compound  symmetry  method  field gradient Vzz (Au) [×10²¹ V/m²]  field gradient's asymmetry (Au)
MgPd14Au  Amm2  DFT (r2SCAN)  12.5  0.24